| compound | case | method | remark | isotropic ¹⁷O hyperfine coupling [MHz] | principal ¹⁷O hyperfine value (smallest in size) [MHz] | principal ¹⁷O hyperfine value (middle in size) [MHz] | principal ¹⁷O hyperfine value (largest in size) [MHz] |
|---|---|---|---|---|---|---|---|
| low-density amorphous InGaZnO₄ (5.24 g/cm³) | O atom (neighbours Ga at 1.87 Å (which has 4 O), Ga at 1.88 Å (3 O), In at 2.12 Å (5 O); 3.14 Å from the defect) at an O vacancy holding one H (charge 0; as H on metal; the missing O was bonded to 1 Ga and 2 Zn; nearest metals Ga at 1.8 Å, Zn at 1.9 Å, Zn at 2.1 Å, Zn at 2.8 Å and Zn at 3.8 Å) | LAK on r2SCAN geometries | not checked against measurements; a learned potential made the glass; it may ionize in a larger cell; this form is never the stable one in HSE06 | -42.6 | -37.6 | -37.8 | -52.4 |